According to HSE06@PBE, zinc-blende GaAs(110) surface (F-43m, cubic) (t_film = 10.2 Å) has a VBM depth below vacuum of 5.3 eV. In the lab, it shows an ionisation energy of 5.47 eV ((110) face, 300 K, photoelectric threshold).
According to optB88-vdW, TiS(11-20) surface (P-6m2, hexagonal) (t_film = 6.5 Å) has a VBM depth below vacuum of 4.1 eV.
According to r2SCAN, NaH(110) surface (Fm-3m, cubic) (t_film = 8.5 Å) has a VBM depth below vacuum of 4.2 eV.
According to PBE+D3(BJ), wurtzite-derived ZnSiN2(010) surface (t_film = 9.5 Å) has a VBM depth below vacuum of 6.0 eV.